r2SCAN predicts that CaAs2S2F4 [I4/mmm] has a magnetic moment of 0.00 μB/atom.
r2SCAN predicts that GdPt₂In [P6₃/mmc] (remark: the magnetic order is undecided) has a magnetic moment of 1.80 μB/atom.
HSE06 gives ordered ZnGe₀.₅Si₀.₅N₂ [Pmn2₁] a magnetic moment of 0.00 μB/atom.
r2SCAN+rVV10 predicts that Ag₃BiSe₄ [I4̄2m] has a magnetic moment of 0.00 μB/atom.